NaCl-type BaO, arsenic dopant on an oxygen site, 1 out of 16 by GGA-PBEsol => substitution energy 5.75 eV
TiNbAlN (P-6m2), neutral N vacancy, 32-atom cell, from the pure elements by vdW-DF2 (remark: doubtful: it includes the strain energy of another functional's geometry) => defect formation energy 2.97 eV
Ca8Pt16Al11GaSi4 (Imm2) by HSE => density of states within about 0.4 eV of the Fermi level 0.377 states/eV per atom
MnPt8 (I4/mmm), neutral carbon at an interstitial site, 27 atoms/cell by MS-PBEl => density of states within about 0.4 eV of the Fermi level 0.961 states/eV per atom, spin polarisation near the Fermi level 14.27 %, net spin moment of the cell 13.68 μB, largest spin moment on one atom 3.892 μB
Zr6AlC4 (P2_1/m), neutral carbon-site vacancy (site 1 of 2), 44-atom supercell, referenced to the pure elements by MACE-MPA-0 (machine-learned potential) => defect formation energy 1.93 eV
Cs2NbClI5 (I4mm) by r²SCAN => lattice constant a 8.271 Å, lattice constant c 11.26 Å
Cd2Mn3O8 (C2/m) by HSE (remark: not the ground state) => largest spin moment on one atom 2.787 μB
beta-LiAlH4(001) slab, t_film = 10.4 Å by GGA-PBEsol => electron affinity 2.47 eV
Ti4V3C2N5 (P-1), neutral titanium-site vacancy (site 1 of 2), 28-atom supercell, referenced to the pure elements by r2SCAN+D3(BJ) => defect formation energy 4.09 eV
WMo8 (I4/mmm), neutral molybdenum-site vacancy (next to 8 Mo), 27 atoms/cell by GGA-PBEsol (remark: doubtful) => density of states within about 0.4 eV of the Fermi level 0.675 states/eV per atom
Ir3CoSi2 (Pmc2_1) by GGA-PBEsol => net moment 0.07 μB/atom
ordered Hf0.25Ti0.75ZrO (P3m1) by GGA-PBEsol => bulk modulus 179 GPa
ordered Hf0.25Ti1.75N(010) slab (Imm2), t_film = 6.9 Å by r2SCAN+SOC (remark: doubtful: it includes the strain energy of another functional's geometry) => surface energy 2.47 J/m2
TiSi3O8 (P2/m), nitrogen dopant on an oxygen site (site 4 of 4), dopant: N, 6.25% by GGA-PBEsol => net spin moment of the cell 1 μB, largest spin moment on one atom 0.542 μB
wurtzite AlAs(11-20) slab, t_film = 10.0 Å by GGA-PBEsol => ionization energy 5.47 eV; vs measured: AlAs (F-43m): ionisation energy 6 eV
Ti3TaS2Te5Se (Pm) by HSE06+D3(BJ) (remark: doubtful: it includes the strain energy of another functional's geometry) => energy of formation -0.92 eV/atom
ordered Sn1.5Ge3.5C (Cm) by r²SCAN => lattice constant a 14.39 Å, lattice constant b 3.889 Å, lattice constant c 9.547 Å
Mg4RhAu2Ag (R-3m), cadmium dopant on a magnesium site (next to 3 Ag, 4 Au, 6 Mg and 1 Rh), 1 out of 16 by GGA-PBEsol => substitution energy 0.56 eV
Hg4Zn3Se2Te5 (Cm), indium dopant on a mercury site (site 3 of 4), 1 out of 12 by HSE (remark: doubtful: it includes the strain energy of another functional's geometry) => substitution energy 0.01 eV
La2Rh3Zn (R-3m), neutral zinc on the rhodium site, 24 atoms/cell by r²SCAN => mean outward shift of the defect site's first shell of neighbours 0.014 Å, largest shift of a host atom 0.260 Å
Pd3AuBi6Sb2 (R-3) by SevenNet-0 (machine-learned potential) => shear modulus (Hill average) 7.66 GPa, Young's modulus (Hill average) 22.15 GPa, elastic constant C11 78.00 GPa, elastic constant C12 65.70 GPa, elastic constant C13 60.38 GPa, elastic constant C33 86.24 GPa
CsRbI2Cl12 (R-3m) by DD-RSH-CAM => onset of strong absorption (10 per μm) 4.217 eV, reflectance at 589 nm 12.48 %, refractive index at 589 nm 2.093, extinction coefficient at 589 nm 0.000, refractive index at 193 nm 1.980, extinction coefficient at 193 nm 1.962
B2 RhAl, zinc dopant on a rhodium site, 1 out of 32 by HSE (remark: doubtful) => substitution energy 3.38 eV
Cs2AgFeCl6 (Fm-3m), (110) surface, 7.1 Å film by GGA-PBEsol (remark: not the ground state) => electron affinity 5.54 eV